DFT results

rhombohedral Na₂InHf₂O₂N₃(0001) [R-3m, #166]
functional: r²SCAN
remark: may be polar
surface energy: 1.10 J/m2

tetragonal AgCuMgGeTe₄(2 1 1) [I-4, #82]
functional: r²SCAN+rVV10
surface energy: 0.49 J/m2

cubic AlAs₇(1 1 0) [P2₁3, #198]
functional: r²SCAN+rVV10
remark: perhaps lowered by a distortion
surface energy: 0.28 J/m2

hexagonal ScHf₃B₈(20-21) [P6/mmm, #191]
functional: r²SCAN
surface energy: 3.01 J/m2

wurtzite AlN [P63mc], (10-10) surface
functional: r²SCAN
surface energy: 2.42 J/m2

hexagonal YCuZn₄(21-31) [P-6m2, #187]
functional: GGA-PBEsol
surface energy: 1.49 J/m2

monoclinic SrPbLuTaO₆(1 0 -2) [P2₁, #4]
functional: r²SCAN
remark: perhaps lowered by a distortion
surface energy: 1.18 J/m2

BaPt3 [R-3m], (10-17) surface
functional: r²SCAN
surface energy: 1.06 J/m2

AgInP4S6 [P3], (0001) surface
functional: r²SCAN
remark: perhaps lowered by a distortion
surface energy: 0.03 J/m2

RhBO3 [P6322], (10-11) surface
functional: r²SCAN
surface energy: 1.62 J/m2

triclinic MgCd₃Si₄As₈(1 -2 0) [P1, #1]
functional: r²SCAN
surface energy: 0.59 J/m2

orthorhombic Sc₂GeS₅(0 1 0) [Imm2, #44]
functional: r²SCAN
surface energy: 0.17 J/m2

monoclinic RhSnSbO₆(0 0 1) [Pc, #7]
functional: r²SCAN
remark: may be polar
surface energy: 1.65 J/m2

monoclinic LiMg₂SbP(1 0 1) [P2₁, #4]
functional: r²SCAN+rVV10
surface energy: 0.61 J/m2

Dy3PbB [Pm-3m], (100) surface
functional: GGA-PBEsol
surface energy: 1.18 J/m2

orthorhombic MgGaAlO₄(1 1 0) [Imma, #74]
functional: r²SCAN
surface energy: 1.71 J/m2

monoclinic strontium nickelate(1 0 -1) [C2/c, #15], no spin
functional: r²SCAN+U+rVV10
surface energy: 1.15 J/m2

monoclinic potassium orthomolybdate(0 0 1) [C2/m, #12]
functional: r²SCAN+rVV10
surface energy: 0.33 J/m2

cubic Ba₂AgP(3 2 1) [Fm-3m, #225]
functional: r²SCAN+rVV10
surface energy: 0.61 J/m2

BaTa4O6 [P4/mmm], (001) surface
functional: r²SCAN
surface energy: 1.20 J/m2

triclinic CeHf₇O₁₆(1 0 0) [P1, #1]
functional: r²SCAN
surface energy: 1.32 J/m2

Zn2AsI [Pna21], (013) surface
functional: r²SCAN
surface energy: 0.30 J/m2

trigonal Hf₃Mo₄S₁₄(11-23) [P312, #149]
functional: r²SCAN+rVV10
surface energy: 1.04 J/m2

trigonal Al₂Ti₂SnSi₂O₁₃(11-22) [P312, #149]
functional: r²SCAN
surface energy: 1.34 J/m2